Calculated properties

Q: What does r²SCANh give for Al₅PSb₄ (space group I4̄, tetragonal) (pressurized to 4.5 GPa)?
A: The calculated bandgap energy is 1.8 eV.

Task: estimate the r²SCAN result for a sheet of AlScCl₆ (remark: doubtful).
Answer: m_h* (harmonic average over directions) 1.014 m₀

Q: What does r²SCAN give for WTa₅ (space group P3̄m1, trigonal)?
A: The density of states within about 0.2 eV of the Fermi energy is 1.095 states/eV per atom.

Q: What does rVV10 give for C20H10N4O2 (space group P-1) (at 1 GPa)?
A: The electron band mass is 1.67 m₀.

Task: estimate the r²SCAN+D3(BJ) result for Pt₃SSe₅ (space group P31m, trigonal) (+0.5% strain applied along the [112̄0] axis).
Answer: cell length a 6.407 Å, c 5.203 Å, D_calc 9.058 g cm⁻³, mean nearest-neighbour distance 2.466 Å, shortest S–neighbor distance in the first coordination shell 2.413 Å and longest S bond length in the first coordination shell 2.417 Å

Q: What does HSE06 give for Ga₂Si₂Se₇ (space group C2/m, monoclinic)?
A: The electron band mass is 0.42 m₀.

Q: What does GGA-PBEsol give for Zr2CuAl (space group P4/mmm)?
A: The ΔH_f is -0.3 eV per atom.

Q: What does SCAN give for Al₃Ru₃WTi (space group Pmm2, orthorhombic) (remark: doubtful: it includes the strain energy of another functional's geometry)?
A: The ΔH_f is -0.4 eV per atom.

Q: What does PET-MAD-S 1.6 (machine-learned potential) give for AuAlS2 (space group P42/m)?
A: The mean atomic volume is 26 Å^3/atom.

Task: estimate the r²SCAN+rVV10 result for WPbO4 (space group P213) (remark: doubtful: it includes the strain energy of another functional's geometry).
Answer: ΔH_f -2.1 eV per atom
When WPbO4 (I41/a) is measured, the formation enthalpy is -1122 kJ/mol (298 K).

Q: What does GGA-PBEsol give for Pb2SnSiP4 (space group I-4)?
A: The calculated bandgap energy is 0.2 eV.

Task: estimate the r²SCAN result for HfWMn4 (space group F-43m) (+4.5% uniaxial strain along [111]) (remark: doubtful: the average over energy may be far from the value at the Fermi level itself, and can even change the other way).
Answer: density of states within about 0.2 eV of the Fermi energy 1.469 states/eV per atom